We ran PBEsol ΔSCF on r²SCAN+rVV10 geometries on a surface O atom (bonded to Si, and to Si of the adsorbate; 0.4 Å below the adsorbate-free surface's top heavy atom) beside the adsorbed product of the step O-H* + SiH(NMe2)3 → O-SiH(NMe2)2* + HNMe2 on amorphous SiO2 with 4.1 OH per nm² (coverage 0.69 per nm²) (remark: its lab check passed, but had no case like this; one small patch, and a learned potential made the glass; the surface is metastable, as it has a lower form; the product may have lower forms) and found that its O 1s binding energy (referenced to the vacuum level of the adsorbate-free surface, calibrated to one measured line) is 538.02 eV and its O 1s core-level shift with respect to the substrate line is -0.14 eV. We ran HSE06 ΔSCF on r²SCAN+rVV10 geometries on a surface O atom (bonded to 3 Al; accepting an H bond from O; 2.9 Å below the adsorbate-free surface's top heavy atom) beside reacted PCl3 (split into Cl2P (on O) and HCl (with H from the slab, with no bond to the surface)) on OH-terminated amorphous Al₂O₃ (7.2 OH nm⁻²) (coverage 0.90 per nm²) (remark: its lab check passed, but had no case like this; one small patch, and a learned potential made the glass; the surface is metastable, as it has a lower form; other products may be lower) and found that its O 1s binding energy (referenced to the vacuum level of the adsorbate-free surface, calibrated to one measured line) is 535.90 eV and its O 1s core-level shift with respect to the substrate line is -0.10 eV. We ran r²SCAN ΔSCF on r²SCAN+rVV10 geometries on an O atom (in C5H7O2; bonded to C, and to Hf of the surface) of reacted acetylacetone (enol) (split into C5H7O2 (on Hf) and H (on N)) on aminated (001)-oriented monoclinic HfO₂ with surface densities of 3.8 nm⁻² for bridging NH₂ and 3.8 nm⁻² for bridging OH (coverage 0.95 per nm²) (remark: its lab check passed, but had no case like this; the surface is metastable, as it has a lower form; other products may be lower) and found that its O 1s binding energy (referenced to the vacuum level of the adsorbate-free surface, calibrated to one measured line) is 536.52 eV, its O 1s core-level shift with respect to the substrate line is 1.81 eV, its initial-state component of the O 1s binding energy shift with respect to the substrate line is 1.15 eV and its core-hole screening contribution to the O 1s BE shift relative to the substrate signal is 0.66 eV.